Computed values

In$_{4}$NP$_{2}$As [No. 156] by DFT (PBEsol) => atomic volume 23 Å^3/atom
Hf2N2Se [P63/mmc], -0.8% biaxial strain in the (0001) plane by DFT (r2SCAN) => atomic volume 15 Å^3/atom